First-principles data

Compound	Symmetry	Case	Theory	Remark	Result
Ca2Se3	P-1	-	DFT-HSE06	-	calculated electronic band gap 1.73 eV
Li2MgSnTe4	I-4	-	DFT (LDA)	doubtful	electron band mass 0.36 m0
HfFeNiSi2	Cccm	-	SevenNet-l3i5 (machine-learned potential)	-	ΔE_f -0.73 eV/atom
W2VCo2Si4	P3m1	-	DFT-HSE06	-	calculated electronic band gap 0.00 eV
RuPtRhAl	F-43m	-	DFT-HSE06	-	average Fermi velocity 2.667 10⁵ m/s
Cs2AgGeBr5Cl	I4mm	-	LAK	doubtful: it includes the strain energy of another functional's geometry	ΔE_f -1.38 eV/atom
ordered In0.125Ga0.875Se0.625S0.375	P3m1	ε_biax = -4.5% in the (0001) plane	r2SCAN+D3(BJ)	doubtful	electron band mass 0.69 m0
Hf4Zr2InBi2	Amm2	-	DFT (LDA)	-	mean atomic volume 22.0 Å³/atom
SiSb4Se7	P-3m1	-	BEEF-vdW	-	electron band mass 0.18 m0
Ba2SnPbO6	P4/mmm	-	DFT-r2SCAN	-	ΔE_f -2.17 eV/atom
Ir8Cu	I4/mmm	-	HSE12	-	mean atomic volume 13.8 Å³/atom
Ti4MoRu3	P4/mmm	-	RPA@r2SCAN	-	ΔE_f -0.57 eV/atom
Mg2HfAl	P4/mmm	-	MACE-MPA-0 (machine-learned potential)	-	mean atomic volume 19.9 Å³/atom
C2H6Hg	P21/c	at 0.5 GPa	PBEsol+D3(BJ)	-	mean atomic volume 9.2 Å³/atom
PtCdIn	P4/nmm	-	DFT-HSE06	-	ΔE_f -0.48 eV/atom
ordered Hf0.75Ti0.25Fe	P4/mmm	-	WC	-	ΔE_f -0.37 eV/atom